crystal; system; theory; remark; result
indium dangling bond with two P neighbours and one O neighbour plus an added H atom, near a HfO2/InP(001) (In-terminated) interface; site in InP, distance to interface 2 = 1.0 Å, lower (001) face terminated by cations, next to HfO2; DFT-HSE06; "one site in one model; a lower structure may be missing; not checked against measurements"; "binding energy with respect to free atomic hydrogen for a mid-gap Fermi level in InP (positive means favourable) 1.18 eV; energy cost of removing the bound H as a free atom with E_F at the conduction band edge of InP 1.84 eV"
near-interface N_Si–H complex in SiO2/Si(001) model 3; 7.3 Å on the silicon side of interface no. 1; HISS; "one site in one model; the passivant doesn't stay bonded at the defect; not checked against measurements"; "E_bind of H (isolated-atom reference, positive = stable against loss of the atom), same charge 0 with and without the atom 3.00 eV; dissociation energy to release a free H atom with the Fermi level at the VBM of Si (positive if bound) 2.60 eV; dissociation energy to release a free H atom with the Fermi level at midgap of Si (positive if bound) 3.00 eV; E_bind (isolated H atom reference, E_F = E_CBM(Si), > 0 if bound) 2.79 eV"
•C≡Si3 center with H added close to the SiO2/4H-SiC{0001} interface of model 4; 0.9 Å from the SiO2/4H-SiC(000-1) C-face interface (interface 2), on the 4H-SiC side; HISS; "one site in one model; a lower structure may be missing; the same calculation in HSE06 missed its lab check"; "E_bind of H (isolated-atom reference, positive = stable against loss of the atom), same charge 0 with and without the atom 4.47 eV; energy required to remove the bound H as a free atom when the Fermi level lies at the 4H-SiC valence band maximum (VBM) 4.47 eV; H removal energy referenced to the free atom at E_F = (E_c + E_v)/2 of 4H-SiC (positive if bound) 4.47 eV; binding energy relative to an isolated H atom with the Fermi level at the conduction band minimum of 4H-SiC (positive = bound) 2.76 eV"
an O vacancy with added H near the interface of amorphous HfO2 on amorphous InGaZn4O7; 0.6 Å into the amorphous InGaZn4O7 from interface 1; DFT-r2SCAN; "one site in one model; the defect moves or rebonds away from this site; a lower state of another sort isn't counted; a lower structure may be missing; the passivant doesn't stay bonded at the defect; includes a wider rearrangement of the stack; its depth differs with its charge; not checked against measurements"; E_bind of H (isolated-atom reference, positive = stable against loss of the atom), same charge +2 with and without the atom 1.33 eV
near-interface C_O after H addition in a stack of amorphous Al2O3 on (001)-oriented bixbyite In2O3; in the bixbyite In2O3 region, d = 6.2 Å from interface 1; HISS; "one site in one model; includes a wider rearrangement of the stack; not checked against measurements"; "E_bind of H (isolated-atom reference, positive = stable against loss of the atom), same charge +3 with and without the atom 3.39 eV; E_bind of H (isolated-atom reference, positive = stable against loss of the atom), same charge +2 with and without the atom 2.70 eV; H removal energy referenced to the free atom at E_F = E_v + E_g of bixbyite In2O3 (positive if bound) 4.51 eV"
O vacancy with added H near the interface of monoclinic HfO2(001) on amorphous SiO2; within monoclinic HfO2, 5.9 Å away from interface no. 1; HISS; "one site in one model; not checked against measurements"; "E_bind of H (isolated-atom reference, positive = stable against loss of the atom), same charge +1 with and without the atom 3.87 eV; E_bind of H (isolated-atom reference, positive = stable against loss of the atom), same charge 0 with and without the atom 2.56 eV; binding energy (positive if bound) relative to a free H atom (Fermi level at mid-gap of monoclinic HfO2) 2.99 eV"
W_Zn-H complex near the a-Al2O3/a-InGaZn4O7 interface; distance from interface 1 into the amorphous InGaZn4O7: 6.9 Å; DFT-r2SCAN; "one site in one model; not checked against measurements"; "E_bind of H (isolated-atom reference, positive = stable against loss of the atom), same charge +4 with and without the atom 1.76 eV; E_bind of H (isolated-atom reference, positive = stable against loss of the atom), E_F at the amorphous InGaZn4O7 VBM 3.50 eV; hydrogen binding energy (positive when bound, relative to the free atom) for a midgap Fermi level in amorphous InGaZn4O7 2.84 eV; binding energy E_b referenced to an isolated H atom, positive for a bound state, for the Fermi level at the conduction band minimum of amorphous InGaZn4O7 2.18 eV"
Pt on Si's site with added H near the interface of SiO2 on Si0.75Ge0.25(001) strained to Si; d_int = 3.4 Å (in Si0.75Ge0.25, from interface #1); HISS; "one site in one model; not checked against measurements"; energy cost of removing the bound H as a free atom with E_F at the conduction band edge of Si0.75Ge0.25 2.68 eV
As on Si's site with added H near the interface of HfO2/SiO2 on Si0.75Ge0.25(001) strained to Si; 3.1 Å into the Si0.75Ge0.25 from interface 1, the upper (001) face of Si0.75Ge0.25 against SiO2; DFT-HSE06; "one site in one model; not checked against measurements"; E_bind of H (isolated-atom reference, positive = stable against loss of the atom), same charge +1 with and without the atom 0.83 eV
near-interfacial V_O defect with one H atom added, a-HfO2 on a-Al2O3; distance from interface 1 into the amorphous HfO2: 1.9 Å; DFT-r2SCAN; "one site in one model; the defect moves or rebonds away from this site; a lower structure may be missing; the passivant doesn't stay bonded at the defect; a nearby site is lower; a lower state of another sort isn't counted; includes a wider rearrangement of the stack; its depth differs with its charge; not checked against measurements"; E_bind of H (isolated-atom reference, positive = stable against loss of the atom), same charge +2 with and without the atom -0.81 eV
an N vacancy with added H near the interface of Si3N4 on the polar faces of GaN; 1.5 Å into the amorphous Si3N4 from interface 1, the Ga face, (0001), of GaN against Si3N4; DFT-r2SCAN; "one site in one model; the defect moves or rebonds away from this site; the passivant doesn't stay bonded at the defect; not checked against measurements"; "E_bind of H (isolated-atom reference, positive = stable against loss of the atom), same charge +1 with and without the atom 2.30 eV; E_bind of H (isolated-atom reference, positive = stable against loss of the atom), same charge 0 with and without the atom 3.89 eV; hydrogen binding energy referenced to the free atom (Fermi energy at the GaN valence-band maximum, positive if favourable) 3.88 eV; binding energy with respect to free atomic hydrogen for a mid-gap Fermi level in GaN (positive means favourable) 3.16 eV; energy cost of removing the bound H as a free atom with E_F at the conduction band edge of GaN 2.95 eV"
C on O's site with added H near the interface of amorphous Al2O3 on amorphous In3GaZn2O8; 0.3 Å into the amorphous Al2O3 from interface 1; DFT-r2SCAN; "one site in one model; includes a wider rearrangement of the stack; not checked against measurements"; "E_bind of H (isolated-atom reference, positive = stable against loss of the atom), same charge +4 with and without the atom 2.41 eV; E_bind of H (isolated-atom reference, positive = stable against loss of the atom), same charge +2 with and without the atom 2.46 eV; E_bind of H (isolated-atom reference, positive = stable against loss of the atom), same charge 0 with and without the atom 2.69 eV"
near-interfacial V_O defect with one H atom added, a-SiO2 on a-InGaZnO4; distance from interface 2 into the amorphous InGaZnO4: 3.1 Å; HISS; "one site in one model; not checked against measurements"; "E_bind of H (isolated-atom reference, positive = stable against loss of the atom), same charge +1 with and without the atom 3.26 eV; binding energy E_b referenced to an isolated H atom, positive for a bound state, for the Fermi level at the conduction band minimum of amorphous InGaZnO4 2.53 eV"
N_O-H complex near the a-Al2O3/a-InGaZnO4 interface; distance from interface 2 into the amorphous InGaZnO4: 2.7 Å; DFT-r2SCAN; "one site in one model; includes a wider rearrangement of the stack; the passivant doesn't stay bonded at the defect; an unsure charge correction; its depth differs with its charge; not checked against measurements"; E_bind of H (isolated-atom reference, positive = stable against loss of the atom), same charge +2 with and without the atom 3.65 eV
N on O's site with added H near the interface of amorphous Al2O3 on β-Ga2O3(-201); 3.3 Å from interface 1 on the β-Ga2O3 side; HISS; "one site in one model; includes a wider rearrangement of the stack; an unsure charge correction; the passivant doesn't stay bonded at the defect; not checked against measurements"; "E_bind of H (isolated-atom reference, positive = stable against loss of the atom), same charge +5 with and without the atom 4.43 eV; binding energy (positive if bound) relative to a free H atom (Fermi level at the VBM of β-Ga2O3) 4.94 eV"
Si dangling bond (backed by three Si) with added H near the interface of HfO2/SiO2 on Si(001); 0.7 Å deep in Si, interface 4, bottom Si(001)/SiO2 interface; DFT-r2SCAN; "one site in one model; a lower structure may be missing; the same calculation in HSE06 missed its lab check"; "E_bind of H (isolated-atom reference, positive = stable against loss of the atom), same charge 0 with and without the atom 3.32 eV; dissociation energy to release a free H atom with the Fermi level at the VBM of Si (positive if bound) 3.32 eV; dissociation energy to release a free H atom with the Fermi level at midgap of Si (positive if bound) 3.32 eV; E_bind (isolated H atom reference, E_F = E_CBM(Si), > 0 if bound) 3.09 eV"